## oxygen vacancy (V_O) close to the interface of arsenic-terminated In0.5Ga0.5As(001) with Al2O3, 5.2 Å into the amorphous Al2O3 from interface 1, the upper As-terminated (001) face of In0.5Ga0.5As against Al2O3, total charge 0, reaction: the O vacancy + H2 → 2 H on its cations
r2SCAN+rVV10 results
remark: one path at one site in one model; not checked against measurements
activation barrier in the forward direction: 0.42 eV
back-reaction barrier, Eb,rev: 1.84 eV
reaction energy: -1.42 eV

## O vacancy in the near-interface region of SiO2 on polar-face 4H-SiC, 3.5 Å into the amorphous SiO2 from interface 1, the Si face, (0001), of 4H-SiC against SiO2, total charge 0, reaction: Si-Si + a free H atom → Si• + H-Si, or a bridge of H
HISS results
remark: one path at one site in one model; the start is hardly a minimum; the reactants have a lower arrangement; not checked against measurements
activation barrier in the forward direction: 0.02 eV